First-principles data

We ran HSE06 on r²SCAN geometries on an O atom (bonded to 1 In, 1 Ga and 2 Zn; 3.43 Å from the defect) at interstitial H (charge -1; as H on metal; nearest metals Ga at 1.6 Å, In at 2.1 Å, In at 2.7 Å, Zn at 3.3 Å and In at 3.4 Å) in InGaZnO4 in the amorphous phase (remark: such values missed their lab check; a learned potential made the glass; usually not the lowest form at this charge) and found that its quadrupole coupling C_Q of ¹⁷O is -3.38 MHz.
When the etch step (*O)2SiF2 + CF2(g) → (*O)SiF2-CF2-*O (CF2 inserting into the Si-O back bond; once the site has reacted with 1 HF) on amorphous SiO2 with 4.1 OH per nm² (at a site with one Si that starts bonded to F at 1.57, F at 1.58, O at 1.59 and O at 1.61 Å, whose 1.61 Å bond breaks, 1.45 nm² cell) is calculated with HSE06-D3(BJ)//r²SCAN+rVV10 with a ωB97M-V cluster correction (remark: not checked against measurements; one patch of a glass that a learned potential made; one site of one small amorphous model; the surface is metastable, as it has a lower form), the adsorption energy before reaction (negative if bound) is -0.35 eV and the reaction energy (from the separated reactants to the product) is -0.72 eV.
When substitutional Sn on the C site in monoclinic tetraboron carbide (Cm) (on the 2a site with 6 B neighbours at a mean 1.74 Å) is calculated with r²SCAN (remark: this charge state isn't settled), the Bader charge of the Sn atom (defect charge +1) is 0.82 e.
We ran ωB97M-V//ωB97X-D3(BJ) on the gas-phase reaction Se(CF3)⁻ → Se⁻ + CF3 (remark: not checked against measurements) and found that its dissociation energy at 0 K is 3.60 eV.
When an O atom (bonded to 2 In and 1 Zn; to 1 In and 2 Zn without the defect; 3.42 Å from the defect) at interstitial H (charge -1; as a hydroxyl; nearest metals Zn at 2.6 Å, In at 2.6 Å, Zn at 3.0 Å, In at 3.0 Å and In at 3.2 Å) in amorphous In-Ga-Zn oxide (In:Ga:Zn = 5:1:3) is calculated with HSE06 on r²SCAN geometries (remark: such values missed their lab check; a learned potential made the glass; it may ionize in a larger cell; metals trap two of the electrons, and in HSE06 such forms are almost never as stable as charge +1; includes a lasting rearrangement of the glass), the quadrupole coupling C_Q of ¹⁷O is 4.39 MHz.
We ran RPBE on rescaled r²SCAN geometries on a freestanding 0.19 nm thick membrane with (100) surface orientation, made of cubic Mo3Al (Pm-3n) (1 atomic layer, both faces Al/Mo-terminated, 300 K, current along the less conductive in-plane <100> axis) (remark: not checked against measurements; functionals differ widely on its moments; very sensitive to the Fermi level) and found that its ballistic conductance per width is 1.82 G₀/nm, its ballistic conductance per cross-sectional area is 0.754 ×10¹⁵ S/m², its ratio to the bulk's ballistic conductance per area is 1.34, its ratio to the bulk's conductivity (at the same constant relaxation time) is 1.36 and its share of the ballistic conductance in the better-conducting spin channel is 50 %.
When the reaction Hthd → C11H19O2* + H* (by C-H scission; Hthd = 2,2,6,6-tetramethyl-3,5-heptanedione (enol)) on bare Mo(110) surface (1.54 nm² cell) is calculated with RPBE//r²SCAN+rVV10 (remark: r2SCAN+rVV10 missed its lab check on barriers), the activation barrier (from the adsorbed state) is 0.81 eV and the transition-state energy (relative to the separated reactants) is 0.89 eV.
We ran LAK on r²SCAN geometries on an O atom (bonded to 3 In and 1 Ga; 3.53 Å from the defect) at interstitial H (charge -1; as a hydroxyl; nearest metals Zn at 2.5 Å, In at 2.8 Å, In at 2.8 Å, Ga at 3.0 Å and Ga at 3.1 Å) in amorphous 4:1:1 indium-gallium-zinc oxide (remark: such values missed their lab check; a learned potential made the glass; it may ionize in a larger cell; metals trap two of the electrons, and in HSE06 such forms are almost never as stable as charge +1) and found that its quadrupole coupling C_Q of ¹⁷O is -2.13 MHz.
When the gas-phase dissociative electron attachment e⁻ + ZnMe(OH) → Zn(OH)⁻ + CH3 is calculated with r²SCAN-D4//ωB97X-D3(BJ) (remark: not checked against measurements), the thermochemical threshold energy at 0 K is 1.56 eV.
When a Pt–B defect pair (Pt_Si–B_Si) in diamond cubic elemental silicon (Fd-3m) (charge 0, spin 1/2, about C3v symmetry, nucleus: B with 3 Si at 2.06 to 2.07 Å and 1 Pt at 2.16 Å, part of the defect and with the most spin) is calculated with HSE, the quadrupole coupling eQVzz/h of ¹¹B is 0.35 MHz, the field-gradient asymmetry η is 0.00, the net spin on the atom (in its Voronoi cell) is 0.274 electrons, the net s spin on the atom (in its PAW sphere) is 0.011 electrons and the net p spin on the atom (in its PAW sphere) is 0.132 electrons.
When gaseous Pt(OH) (name: hydroxoplatinum) is calculated with CCSD(T)//ωB97X-D3(BJ) (remark: not checked against measurements), the vertical ionization energy is 9.38 eV, the adiabatic ionization energy is 9.33 eV, the vertical electron affinity is 1.92 eV, the adiabatic electron affinity is 1.95 eV and the anion vertical detachment energy is 2.00 eV.
When an interstitial W atom in monoclinic ScAl7N8 (Cm) (an ordered alloy) is calculated with HSE (remark: a lower state may be missing; spin-orbit coupling matters here, and is left out; less sure for a partly filled d or f shell; the host's gap may be too narrow; this method missed its lab check), the transition level above valence band (+2/+1) is 2.96 eV, the transition level below conduction band (+2/+1) is 2.42 eV, the transition level above valence band (+1/0) is 4.14 eV and the transition level below conduction band (+1/0) is 1.23 eV.
We ran r²SCAN on HSE06 geometries on a vacancy–As defect pair (V_C–As_Si) in 4H-carborundum (P63mc) (4H polytype, charge +2, spin 1/2, on the hexagonal site of C and the hexagonal site of Si, about C3v symmetry, nucleus: Si with 4 C at 1.87 to 1.93 Å, 5.33 Å from the atom with the most spin, mean of 6 alike) (remark: the isotropic part lacks core polarization) and found that its isotropic ²⁹Si hyperfine coupling a is -3.91 MHz and its axial ²⁹Si hyperfine coupling b (A∥ = a + 2b) is -0.26 MHz.
We ran CCSD(T)//ωB97X-D3(BJ) on the gas-phase dissociation SiMeF → SiMe + F (remark: not checked against measurements) and found that its bond dissociation energy at 0 K is 6.32 eV.
We ran r²SCAN-D4/SMD//B3LYP-D4 with no outer waters on the aqueous conversion of [PbF(H2O)3]⁺ (distorted seesaw, singlet) to [PbF(H2O)4]⁺ (square pyramidal, singlet) (balanced by liquid water) (remark: not checked against measurements) and found that its standard Gibbs energy change at 25 °C is 7.6 kJ/mol.
We ran HSE on a regular Si-Si bond with added Cl near the interface of SiO2 on Si(001) (model 2) (1.9 Å into the Si from interface 1) (remark: one site in one model; a lower state of another sort isn't counted; not checked against measurements) and found that its binding energy (positive if bound) relative to a free Cl atom (charge 0 before and after) is 1.16 eV.
When a pair of neutral Rb and Ag atoms in vacuum (lowest electronic state found, head-on collision, by centre-of-mass energy) is calculated with scalar-relativistic MP2 (remark: not checked against measurements), the distance of closest approach (at 1 eV) is 2.116 Å, the distance of closest approach (at 3 eV) is 1.952 Å, the distance of closest approach (at 10 eV) is 1.695 Å, the distance of closest approach (at 30 eV) is 1.436 Å, the distance of closest approach (at 100 eV) is 1.152 Å and the distance of closest approach (at 300 eV) is 0.915 Å.
When HfCl4 adsorbed on a-Al2O3 surface covered with fluorine at 7.2 atoms/nm² (1.11 nm² cell, gas at 10 Pa) is calculated with transition-state theory on r²SCAN+rVV10 (remark: not checked against measurements; includes a rearrangement of the surface; one patch of a glass that a learned potential made; the slab has a lower form), the log10 of the equilibrium fractional coverage by the intact molecule, ignoring reactions (250 °C) is -0.1.
We ran r²SCAN on cubic BAs (F-43m) and found that its on-site force constant of As (in any direction) is 20.2 eV/Å².
When the aqueous Ge(OH)2F-OSiH3 + HF reaction (Ge–O cleavage, SiGe oxide cluster model) (3 further explicit waters, etchant at 1 mol/L, associative path) is calculated with LC-ωPBE-D3(BJ)/SMD//B3LYP-D4 (remark: this method missed its lab check; the change with temperature is unreliable), the log10 of the Eyring rate per bond in s⁻¹ (80 °C, 1 mol/L of etchant) is 6.1.
When polar orthorhombic ZrO2 with Ti substituting for 25% of the cations (stress-free, one quasi-random Zr24Ti8O64 cell, uniform polarization reversal with the polar and spacer layers swapping roles) is calculated with r²SCAN (remark: the same calculation in r2SCAN+rVV10 missed its lab check; real films switch at far lower fields), the intrinsic coercive field from the path's steepest slope (forward) is 1.4 MV/cm and the intrinsic coercive field from the path's steepest slope (backward) is 5.8 MV/cm.
When the reaction Cl* + H* → HCl(g) (recombinative desorption) at neighbouring atoms of two dimers in one row (Ge-Cl and Ge-H) on otherwise adsorbate-free Si(001)-(2×1) capped by one monolayer of Ge (2.36 nm² cell) is calculated with r²SCAN+rVV10 (remark: not checked against measurements), the reaction energy (to the separated products) is 1.76 eV, the reaction energy (to the adsorbed products, before desorption) is 1.31 eV and the desorption energy of the gaseous product is 0.45 eV.
When interstitial O in a stack of amorphous HfO2 and amorphous SiO2 between TiN(001) electrodes with 1.7 more O per nm² (2.0 Å from the electrode's outer plane at interface 1 (with the amorphous HfO2), 8.6×10¹³ per cm²) is calculated with HSE (remark: one site in one model; the defect moves or rebonds away from this site; includes a wider rearrangement of the stack; only its sign was checked against measurements), the shift of the electron barrier (positive if the effective work function rises) is 0.40 eV.
We ran ωB97M-V//ωB97X-D3(BJ) on Co atom loss on electron ionization of gas-phase Co(O2CH) (giving rearranged O2CH⁺ + 2e⁻) (remark: not checked against measurements) and found that its thermochemical threshold energy at 0 K is 11.64 eV.